compound, space group, case, functional, remark, result
WMoS2Se2, P-6m2, "neutral selenium on the sulfur site, 24-site supercell, all Δμ = 0 relative to the elemental phases", PET-OMat-S (machine-learned potential), doubtful: it includes the strain energy of another functional's geometry, formation enthalpy 0.38 eV
Al2NP, R3m, "neutral missing nitrogen atom, cell size N_atoms = 28", HSE, "doubtful: the moment doesn't fit the electron count, so bands are partly filled on this k-mesh", calculated largest spacing between adjacent energy levels near the Fermi level 0.371 eV; calculated HOMO-LUMO energy gap ΔE_HL 0.000 eV; net spin magnetic moment per cell 1.997 Bohr magnetons; largest local spin magnetic moment μ_spin 0.087 Bohr magnetons
PdAu(11-20), R-3m, 7.1 Å slab, GGA-PBE, -, calculated E_gap 0.00 eV
MgBC, P-6m2, -, PBE+D3(BJ), -, electronic density of states near the Fermi level (within about 0.2 eV) 0.162 states/eV per atom; average electron speed at the Fermi level 11.82 10⁵ m/s
GeSb2S2Te2, R3m, "isolated sheet, 1 monolayer", PET-OMat-S (machine-learned potential), doubtful: it includes the strain energy of another functional's geometry, E_f -0.09 eV per atom
phenacite-type Ge3N4, -, "bismuth at the germanium position, sublattice concentration 1/12", GGA-PBE, doubtful, net spin magnetic moment per cell 0.500 Bohr magnetons; largest local spin magnetic moment μ_spin 0.069 Bohr magnetons
HfZrO3Te, Pmm2, "isolated sheet, 1 monolayer", PBE+D3(BJ), -, energy of cleavage 0.38 J/m2
GeSiCSn(11-20), R3m, 3.7 Å slab, GGA-PBEsol, -, electron affinity 4.12 eV
Au2Ag(0001), P-3m1, 21.1 Å slab, GGA-PBEsol, -, surface energy per unit area 0.87 J/m2
HfMoN2(11-20), P-6m2, 5.9 Å slab, GGA-PBEsol, -, electron work function 3.98 eV
Nb3WS4Te4, R3m, -, PBE+D3(BJ), -, crystallographic density D_x 7.043 g/cm3; mean NN distance 2.538 angstrom; a-axis length 6.871 angstrom; lattice constant c 19.05 angstrom; average distance from W to its 6 nearest neighbors 2.581 angstrom; average distance from Nb to its 6 nearest neighbors 2.628 angstrom
In2Ga2MgCdO8, Cm, -, MACE-MPA-0 (machine-learned potential), -, Hill-averaged shear modulus G_H 46.36 GPa; VRH Young's modulus 125.1 GPa; frequency of the highest optical mode at Γ in the computed cell 592.2 cm^-1; ΔE_mix vs. R3m InGaCdO4 and R3m InGaMgO4 7.538 meV/atom; VRH Poisson's ratio 0.349; isotropic aggregate V_P 5.819 km/s
TaWS3Se, P3m1, "antimony at the tantalum position, sublattice concentration 1/4", PBE+D3(BJ), -, electronic density of states near the Fermi level (within about 0.4 eV) 0.241 states/eV per atom
FeCo2(11-20), P-6m2, 4.9 Å slab, r²SCAN, -, electronic density of states near the Fermi level (within about 0.2 eV) 0.877 states/eV per atom; degree of spin polarisation around E_F -59.84 %; largest local spin magnetic moment μ_spin 3.088 Bohr magnetons
MgZnSiO4, Imma, "boron at the silicon position, sublattice concentration 1/8", r²SCAN, -, net spin magnetic moment per cell 1 Bohr magnetons; largest local spin magnetic moment μ_spin 0.101 Bohr magnetons
BaSrHgBi2, Ima2, -, PBE+D3, -, volume 38.6 Å^3/atom